Simulation summary

Sr2InBi2 in Cmc21 was studied in r2SCAN+rVV10, where its colour parameter L* equals 74, its CIELAB a* equals -1, its CIELAB yellow-blue coordinate b* equals -3 and its colour coordinate C* (CIELAB) equals 3.
Within r2SCAN+U, RbCe2Br6 in C2/c is found to have a magnetic moment at the Ce site of 1.39 Bohr magnetons.